Formula	Symmetry	Case	Method	Result
Y2Ga2AlInN6	P1	+1.5% uniaxial strain along [001]	HSE06@PBE	computed lowest direct band-gap energy E_dir 3.511 eV
ScBN2	P-6m2	-	rev-vdW-DF2	formation energy -0.03 eV/atom